bare Pt(111), one impact of a neutral 4 eV Xe atom, incident at 45° from the normal, on a line that passes 1.31 Å from Pt at the top and 1.61 Å from Pt at the top, slab at 0 K, depths below the host's highest atom, negative above it
functional: r2SCAN molecular dynamics
remark: one trajectory, not a mean
kinetic energy of the target slab 449 fs into the simulation: 0.45 eV